DFT results

* SrV$_2$As$_2$ (I4/mmm, no. 139): r2SCAN meta-GGA (ρλ)_max (worst transport axis) 49.7 ×10⁻¹⁶ Ω m²
* C$_2$H$_6$CoO$_6$ (P2$_1$/c, no. 14): r2SCAN+U+rVV10 shifted to the HSE06 gap static refractive index n(0) 1.58, electronic part of the relative permittivity (ε$_{el}$) 2.49, refractive index at 589 nm 1.59, long-wavelength refractive-index anisotropy 0.071, birefringence at 589 nm 0.076, constringence 51
* Ni$_2$Te$_3$Se (C2/m, no. 12): r2SCAN+rVV10 real part of the dielectric function at 633 nm -11, ε″(633 nm) 23
* CeSe2Br2 (C2/m): r2SCAN+rVV10 N$_V$ (300 K) 6.8e+20 cm^-3, VB1–VB2 splitting 0.31 eV
* CaSeO$_4$ (P2$_1$/c, no. 14): r2SCAN meta-GGA average Bader charge of Ca 1.68 e, average Bader charge of Se 2.99 e, average Bader charge of O -1.17 e
* Li$_2$MgHfSe$_4$ (P2/m, no. 10): HSE06 hybrid DFT calculated bandgap energy 1.5 eV
* Y$_2$Ni$_3$Ge (P6$_3$/mmc, no. 194): r2SCAN meta-GGA real part of the dielectric function at 633 nm 0.97, ε″(633 nm) 23
* double perovskite Sr$_2$MnReO$_6$: r2SCAN+U magnetisation μ$_{0M}$ 0.36 T, P(E$_F$) -100 %; vs experiment: saturation moment per atom 0.28 μB (double perovskite, 4.2 K, at 5 T)
* Rb2Ti(PO4)2 (P-3): r2SCAN meta-GGA O 2p electron count per atom (filled states) 5.0, normalized first moment of the occupied O 2p projected density of states about the VBM -2.48 eV
* Nb$_3$C$_2$As (P6$_3$/mmc, no. 194): r2SCAN meta-GGA (ρλ)_max (worst transport axis) 11.0 ×10⁻¹⁶ Ω m²
* Y$_3$Rh$_7$Pd$_2$ (R$\bar{3}$m, no. 166): r2SCAN meta-GGA unscreened Drude plasma energy 3.60 eV, minimum principal-axis bare plasma energy ħω_p,min 2.91 eV, lowest-energy plasmon 9.93 eV, localized surface plasmon resonance quality factor −ε$_1$/ε$_2$ at 633 nm 0.39, solar absorptance α$_s$ (opaque) 33 %, luminous transmittance T$_{lum}$ for a 10 nm thin film 19 %
* FeCo$_6$Al$_5$ (Cmmm, no. 65): r2SCAN meta-GGA ħω_p 3.52 eV, root mean square (RMS) electron velocity on the Fermi surface 4.21 ×10⁵ m/s, ρλ 17.5 ×10⁻¹⁶ Ω m², minimum plasma frequency 1.57 eV, plasma frequency along the direction where it is highest 4.31 eV, resistivity–mean free path product along the best axis 11.9 ×10⁻¹⁶ Ω m²